Calculated properties

| formula | symmetry | system | method | remark | result |
|---|---|---|---|---|---|
| Ti2MoC2Si | P3m1, #156 | - | r2SCAN | - | DOS within ~0.4 eV of EF 0.393 states/eV per atom |
| monoclinic WO3 | P2_1/c, #14 | indium-for-tungsten substitution (site 2 of 2), 1-in-8 replacement | r2SCAN | doubtful: it includes the strain energy of another functional's geometry | ΔE_sub 9.53 eV |